* CaZrN2 [R-3m]: derived from a search for surface states (r2SCAN) surface-to-bulk band gap ratio (semilocal DFT) 94 %
* Hf2ZrGaN [Cmcm, #63]: r2SCAN meta-GGA magnetic moment per atom 0.00 μB/atom
* Mg5MnRh6 [Cmmm]: r2SCAN meta-GGA majority-minus-minority spin polarisation of the current 0.00 %, lowest intraband plasma frequency over all polarization directions 4.14 eV, ω_p (maximum over directions) 4.26 eV, ρ_0λ 14.1 10⁻¹⁶ Ω m², minimum ρλ over the transport axes 13.6 10⁻¹⁶ Ω m², (ρλ)_max (worst axis) 14.6 10⁻¹⁶ Ω m²
* ZnSc6S4 [Cmcm, #63]: r2SCAN meta-GGA magnetic moment per atom 0.00 μB/atom